formula & symmetry & system & functional & result \\
\hline
orthorhombic Pt2Cu & Cmcm & (001) surface, slab thickness = 7.7 Å & PET-OMat-S (machine-learned potential) & surface energy per unit area 1.88 J m-2 \\
orthorhombic Ca2Ir4ZnGe3 & C222 & germanium-site antimony (5-fold site), 1 out of 9 & r²SCAN+D3(BJ)-ATM & DOS within ~0.4 eV of EF 0.372 states/eV per atom \\
Sr2NbO4 & I4/mmm & (100) surface, 8.0 Å film & HSEsol & DOS within ~0.2 eV of EF 0.220 states/eV per atom \\
scheelite-type SrMoO4 & - & molybdenum-site titanium, 1 out of 4 & PBEsol & energy of substitution 2.46 eV \\
trigonal In5AlN3P3 & P3m1 & neutral fluorine interstitial, cell size N_atoms = 36 & PBEsol & DOS within ~0.4 eV of EF 0.124 states/eV per atom \\
Cd4HgS3Se2 & R3m & (010) surface, 8.4 Å film & PBEsol & valence band maximum below the vacuum level 5.78 eV \\
tetragonal SrCu4Sn2 & I4/mcm & (101) surface, slab thickness = 14.0 Å & r²SCAN+SOC & WF 3.83 eV \\
monoclinic Mg5STe2Se2 & Cm & - & PET-MAD-S 1.6 (machine-learned potential) & polycrystalline transverse sound velocity 2.225 km/s; θD from elastic constants 244.0 K \\